Computed values

DD-r²SCAN gives hafnium replacing indium paired with an oxygen-site vacancy in cubic In2O3 (on the In site with 6 O neighbours at a mean 2.19 Å, net spin 0 μB at charge +3 and 1 μB at charge +2) (remark: the pair isn't bound at some charges; the host also self-traps holes; such values missed their lab check) an emission width at 0 K (hole capture at charge +2) of 0.43 eV.